Computed values

- a-InGaZnO4 with OH coverage of 6.9 nm⁻², surface Ga atom (bonded to 4 O, and to Cl of the adsorbate; 1.0 Å below the adsorbate-free surface's top heavy atom) beside the adsorbed product of the step O-H* + HfCl4 → O-HfCl3* + HCl, areal coverage of 0.86 per square nanometer: HSE06 ΔSCF on r²SCAN+rVV10 geometries (remark: its lab check passed, but had no case like this; one small patch, and a learned potential made the glass; the surface is metastable, as it has a lower form; the product may have lower forms) core-level Ga 2p3/2 binding-energy shift (relative to the substrate's own line) 0.91 eV